Mo substituting for W in TaV2W2Si10 (space group I4/mmm) (12.5% Mo) was studied in rMS-RPBEl, where its electronic density of states near the Fermi level (within about 0.4 eV) equals 0.281 states/eV per atom.
Within hybrid DFT (HSE06), magnesium-site indium (14-fold site) in tetragonal Ca2Mg3Y (space group P4/mmm, #123) (site fraction 1/12) is found to have an electronic density of states near the Fermi level (within about 0.4 eV) of 0.671 states/eV per atom.